First-principles data

Calculations on TiNbN2 (space group P63/mmc) with DFT (r2SCAN) (remark: the magnetic order is undecided) yield a largest atomic moment of 0.11 μB, a magnetisation of 0.05 T, a size of the spin polarisation at Fermi level of 2 % and a lead of parallel spins over the best other order of 1 meV per magnetic atom.